Ga-Zn-O in the amorphous phase (Ga:Zn at. ratio 1:5), Zn atom (bonded to 4 O; 3.96 Å from the defect) at interstitial H (charge -1; as H on metal; nearest metals Zn at 1.6 Å, Zn at 1.7 Å, Zn at 2.5 Å, Zn at 3.0 Å and Ga at 3.0 Å) / r2SCAN meta-GGA (remark: such values missed their lab check; a learned potential made the glass; usually not the lowest form at this charge; includes a lasting rearrangement of the glass) / nuclear quadrupole coupling constant C_Q of ⁶⁷Zn: 36.9 MHz / electric field gradient asymmetry parameter: 0.34
Ga-Zn-O in the amorphous phase (Ga:Zn at. ratio 1:2), Zn atom (bonded to 4 O; 3.08 Å from the defect) at interstitial H (charge +1; as a hydroxyl; nearest metals Ga at 2.2 Å, Ga at 2.4 Å, Zn at 2.5 Å, Zn at 2.7 Å and Zn at 2.9 Å) / r2SCAN meta-GGA (remark: such values missed their lab check; a learned potential made the glass) / nuclear quadrupole coupling constant C_Q of ⁶⁷Zn: 21.5 MHz / electric field gradient asymmetry parameter: 0.39